Computed values

With r2SCAN, we obtain for CsSrBiBr₆ (#149) a volume of 45.2 Å³ per atom. With PBEsol, we obtain for TaNb3B3C (Cm) a bulk modulus of 292 GPa. With PBEsol, we obtain for Sr₂GeO₄ (#139) (-1% biaxial strain parallel to (001)) an energy relative to the unstrained cell of 2.109 meV/atom and a mean in-plane stress, positive in tension of -2.430 GPa. Calculations on YSF (#62) (constrained to the LaSF lattice) with r2SCAN+D3(BJ)+SOC yield a theoretical smallest direct gap of 3.422 eV. With HSE06, we obtain for In3Au4Zn (P4/mmm) a theoretical band gap of 0.00 eV. With HSE06, we obtain for Cd₃Se₂Te (#156) a theoretical band gap of 0.98 eV. Calculations on ordered Ga₀.₄Al₀.₆N (#160) (at p = 4 GPa) with PBEsol (remark: without LO-TO splitting) yield a highest zone-center phonon of 843 cm⁻¹. With PBEsol, we obtain for Ag₂CdGeSeTe₃ (#8) (uniaxially strained by +2% along [100], zero transverse strain) a lowest optical phonon at the zone centre (negative if imaginary) of 29.22 cm⁻¹. Calculations on MnFe (P4/mmm) with PBEsol+DMFT yield a largest lasting moment of a d shell in the paramagnet of 0.661 μB, a largest instantaneous moment of a d shell of 2.137 μB and a mass enhancement of the quasiparticles of 1.819. With PBEsol+DMFT, we obtain for β-MoB (#63) (+2.4% biaxial strain parallel to (100)) a largest lasting moment of a d shell in the paramagnet of 0.060 μB, a largest instantaneous moment of a d shell of 1.722 μB and a mass enhancement of the quasiparticles of 1.091. Calculations on BeCdZn₂S₄ (#160) (+3% biaxial strain parallel to (0001)) with r2SCAN yield a volume of 20.4 Å³ per atom. Calculations on Sc₄BiSb₃S₄ (#107) with HSE06 yield a formation energy of -1.31 eV per atom.